DFT results

crystal & case & functional & remark & net Ir growth per cycle (100 °C) [atoms/nm²] & net Si growth per cycle (100 °C) [atoms/nm²] & net Ir growth per cycle (200 °C) [atoms/nm²] & net Si growth per cycle (200 °C) [atoms/nm²] \\
\hline
thermal ALD of IrSi on Si-terminated IrSi(011) (axes b < a < c) from Ir(C2H4)2Cp, then SiHCl3, then H2 & doses: 10 Pa for 2 s then 100 Pa for 10 s then 100 Pa for 10 s, with 5 s purges & a mean-field microkinetic model on RPBE//rev-vdW-DF2 (worse than guessing on published processes) & this model missed its lab check; growth from the precursor alone may be false; the model has no sink for the precursor's carbon, so any that stays limits growth; no growth of IrSi; that may be false, as this functional puts deposition too far uphill & 0.00 & 0.00 & 0.00 & 0.00 \\